Calculated properties

| Formula | Space group | System | Theory | Result |
|---|---|---|---|---|
| TiMoC2 | P63/mmc | (10-10) slab | r2SCAN meta-GGA | surface formation energy 2.86 J m⁻² |
| PbSnTe2 | P4/mmm | - | r²SCANh | computed direct band gap 0.49 eV; crystallographic density Dx 7.19 g cm⁻³ |